At the LAK on r²SCAN geometries level, a Ga atom (bonded to 4 O; 3.63 Å from the defect) at interstitial H (charge +1; as a hydroxyl; nearest metals Ga at 2.5 Å, Ga at 2.5 Å, In at 2.7 Å, In at 2.7 Å and In at 3.0 Å) in a-InGaZnO4 (cooling rate 3 K/ps) (remark: such values missed their lab check; a learned potential made the glass) shows a C_Q(⁷¹Ga) of 15.3 MHz.